{"compound": "[TiCl3(OH)2(H2O)]2- in aqueous media", "system": "distorted octahedral geometry, doublet spin state", "method": "ωB97M-V/SMD//B3LYP-D4 with no outer waters", "q_IAO(Ti) [e]": 1.17, "average IAO charge per Cl ligand [e]": -0.70, "total IAO partial charge of the H₂O ligand [e]": 0.05, "mean IAO partial charge on the OH ligands [e]": -0.55, "q_IAO(most positive H) [e]": 0.415, "Nα − Nβ on Ti": 0.98}